Calculated properties

1. decomposition of surface-bound CHCH(O)CHC to surface-bound CCHCH(C)O and hydrogen adatom on Ir(111): harmonic transition-state theory on RPBE//rev-vdW-DF2 log10 kf(200 °C) in s⁻¹ 7.7, log10 kf(300 °C) in s⁻¹ 8.7, log10 kf(400 °C) in s⁻¹ 9.4, lg(k_rev/s⁻¹) at 300 °C, site-normalised, unit coverages 7.8
2. decomposition of surface-bound NCCN to surface-bound CCN and nitrogen adatom on Ru(10-15): harmonic transition-state theory on optB88-vdW//rev-vdW-DF2 (remark: the same calculation in rev-vdW-DF2 missed its lab check on barriers) log10 kf(200 °C) in s⁻¹ 3.8, log10 kf(300 °C) in s⁻¹ 5.5, log10 kf(400 °C) in s⁻¹ 6.7, lg(k_rev/s⁻¹) at 300 °C, site-normalised, unit coverages -5.9
3. CH2NH* → CH2N* + H* on the N-terminated ε-TaN(10-11) surface: harmonic transition-state theory on r2SCAN+rVV10//rev-vdW-DF2 (remark: the same calculation in rev-vdW-DF2 missed its lab check on barriers) log10 kf(200 °C) in s⁻¹ -2.1, log10 kf(300 °C) in s⁻¹ 0.6, log10 kf(400 °C) in s⁻¹ 2.5, lg(k_rev/s⁻¹) at 300 °C, site-normalised, unit coverages -3.9, log10 γ at 300 °C, γ = reaction probability per gas-surface collision 0.0
4. AlH(CH3)Cl(ads) → Al(CH3)Cl(ads) + H(ads) on IrAl(110) with mixed Al/Ir termination: harmonic transition-state theory on RPBE//rev-vdW-DF2 (remark: a bond is so stretched that an adsorbate may be little more than its pieces; no saddle was found on the path) log10 kf(200 °C) in s⁻¹ 11.5, log10 kf(300 °C) in s⁻¹ 11.9, log10 kf(400 °C) in s⁻¹ 12.2
5. splitting of chemisorbed C2H2 into adsorbed CHC and a hydrogen adatom on Si-terminated NbSi2(10-12): harmonic transition-state theory on rev-vdW-DF2 (remark: this method missed its lab check on barriers) log10 kf(200 °C) in s⁻¹ 5.1, log10 kf(300 °C) in s⁻¹ 6.5, log10 kf(400 °C) in s⁻¹ 7.5, lg(k_rev/s⁻¹) at 300 °C, site-normalised, unit coverages 4.3, log10 γ at 300 °C, γ = reaction probability per gas-surface collision 0.0
6. Ti(CH3)I3* + H* → TiI3* + CH4* on γ-TiAl(110) (Al termination): harmonic transition-state theory on RPBE//rev-vdW-DF2 log10 of the forward reaction rate per site in s⁻¹ at unit coverages and 200 °C -2.6, log10 of the forward reaction rate per site in s⁻¹ at unit coverages and 300 °C 0.2, log10 of the forward reaction rate per site in s⁻¹ at unit coverages and 400 °C 2.2, lg(k_rev/s⁻¹) at 300 °C, site-normalised, unit coverages -6.1
7. splitting of chemisorbed CH3CH2CH2CH into adsorbed CH3CH2CH2C and a hydrogen adatom on Si-terminated CoSi2(111): harmonic transition-state theory on optB88-vdW//rev-vdW-DF2 (remark: the same calculation in rev-vdW-DF2 missed its lab check on barriers) log10 kf(200 °C) in s⁻¹ -0.6, log10 kf(300 °C) in s⁻¹ 1.8, log10 kf(400 °C) in s⁻¹ 3.5, lg(k_rev/s⁻¹) at 300 °C, site-normalised, unit coverages 6.8
8. the reaction AlBr2* → AlBr* + Br* on Al-terminated Al3Ti(110): harmonic transition-state theory on r2SCAN+rVV10//rev-vdW-DF2 (remark: the same calculation in rev-vdW-DF2 missed its lab check on barriers) log10 kf(200 °C) in s⁻¹ 8.8, log10 kf(300 °C) in s⁻¹ 9.5, log10 kf(400 °C) in s⁻¹ 9.9, lg(k_rev/s⁻¹) at 300 °C, site-normalised, unit coverages 12.1
9. splitting of chemisorbed SiIOH into adsorbed SiOH and an iodine adatom on Si-terminated Mo3Si(110): harmonic transition-state theory on RPBE//rev-vdW-DF2 log10 kf(200 °C) in s⁻¹ 11.2, log10 kf(300 °C) in s⁻¹ 11.5, log10 kf(400 °C) in s⁻¹ 11.7, lg(k_rev/s⁻¹) at 300 °C, site-normalised, unit coverages 10.4
10. reaction NiCp2* → Ni(cyclo[CCHCHCHCH])(Cp)* + H* on Si-terminated NiSi2(111): harmonic transition-state theory on r2SCAN+rVV10//rev-vdW-DF2 (remark: the same calculation in rev-vdW-DF2 missed its lab check on barriers) log10 kf(200 °C) in s⁻¹ 5.7, log10 kf(300 °C) in s⁻¹ 7.2, log10 kf(400 °C) in s⁻¹ 8.3, lg(k_rev/s⁻¹) at 300 °C, site-normalised, unit coverages -4.0, log10 γ at 300 °C, γ = reaction probability per gas-surface collision -3.0
11. SiF2CH3(a) → CH3(a) + SiF2(a) at the Si-terminated TaSi2(10-12) surface: harmonic transition-state theory on r2SCAN+rVV10//rev-vdW-DF2 (remark: the same calculation in rev-vdW-DF2 missed its lab check on barriers) log10 kf(200 °C) in s⁻¹ 5.2, log10 kf(300 °C) in s⁻¹ 6.4, log10 kf(400 °C) in s⁻¹ 7.3, lg(k_rev/s⁻¹) at 300 °C, site-normalised, unit coverages 7.6
12. decomposition of surface-bound CH3C(C)O to surface-bound CH3CC and oxygen adatom on Cu(111): harmonic transition-state theory on optB88-vdW//rev-vdW-DF2 (remark: the same calculation in rev-vdW-DF2 missed its lab check on barriers) log10 kf(200 °C) in s⁻¹ 1.0, log10 kf(300 °C) in s⁻¹ 3.0, log10 kf(400 °C) in s⁻¹ 4.5, lg(k_rev/s⁻¹) at 300 °C, site-normalised, unit coverages 4.4